DFT results

[r2SCAN+rVV10] Ta4Cr [R-3m, no. 166]: N(E) within ~0.2 eV of E_F = 1.055 states/eV per atom
[TASK] Pb3Ge2Sn [Imm2, no. 44]: N(E) within ~0.2 eV of E_F = 0.181 states/eV per atom
[DFT-r2SCAN] Zr5TiSi4 [P4/m, no. 83]: N(E) within ~0.2 eV of E_F = 0.792 states/eV per atom
[WC] AgPdSn [Cm, no. 8], with the lattice vectors of AgInSn: N(E) within ~0.2 eV of E_F = 0.474 states/eV per atom, average Fermi velocity = 6.132 10⁵ m/s, free-carrier plasma energy averaged over all directions = 5.272 eV, directionally averaged resistivity–mean free path product = 13.60 10⁻¹⁶ Ω m²
[DFT-PBEsol] Ni5GeGa [P4/mmm, no. 123]: N(E) within ~0.2 eV of E_F = 0.966 states/eV per atom, G_VRH = 62.76 GPa, VRH Young's modulus = 168.5 GPa, elastic constant C11 = 238.6 GPa, elastic constant C12 = 135.5 GPa, elastic constant C13 = 164.9 GPa
[r2SCAN+SOC] Mo2AlC MAX phase [P6_3/mmc, no. 194]: N(E) within ~0.2 eV of E_F = 0.461 states/eV per atom
[r2SCAN-L] PdIn2 [Fm-3m, no. 225]: N(E) within ~0.2 eV of E_F = 0.389 states/eV per atom, average Fermi velocity = 11.34 10⁵ m/s
[DFT-HSE06] Fe5SiAs [P4/mmm, no. 123], under biaxial strain of -3% in the (001) plane, other dimensions fixed: N(E) within ~0.2 eV of E_F = 0.324 states/eV per atom, spin polarisation near the Fermi level = -10.96 %, largest single-site spin moment (m_max) = 2.667 Bohr magnetons
[GAM] TiMo6 [R-3m]: N(E) within ~0.2 eV of E_F = 0.501 states/eV per atom
[DFT-PBEsol] Hf2Mn3Ga [R-3m, no. 166], (0001) in-plane biaxial strain of +0.5%: N(E) within ~0.2 eV of E_F = 0.990 states/eV per atom, energy relative to the unstrained structure = 0.865 meV/atom, mean biaxial stress (tension positive) = 1.871 GPa
[DFT (LDA)] Rh2CdPb3 [Fmmm, no. 69]: N(E) within ~0.2 eV of E_F = 0.739 states/eV per atom
[LDA (VWN)] LuZr3N4 [Cmmm]: N(E) within ~0.2 eV of E_F = 0.276 states/eV per atom
[DFT-HSE06] Mo2CSi [P6_3/mmc, no. 194]: N(E) within ~0.2 eV of E_F = 0.449 states/eV per atom
[BLYP] omega-tantalum metal: N(E) within ~0.2 eV of E_F = 1.113 states/eV per atom, average Fermi velocity = 4.504 10⁵ m/s
[DFT-r2SCAN] BaSrTa2O6 [P4/mmm, no. 123], [001], [110] shear strain component = +2.4%: N(E) within ~0.2 eV of E_F = 0.244 states/eV per atom, energy relative to the unstrained structure = 1.558 meV/atom, shear stress = 1.590 GPa
[DFT (LDA)] HfV3Ga2C2 [P3m1, no. 156]: N(E) within ~0.2 eV of E_F = 0.535 states/eV per atom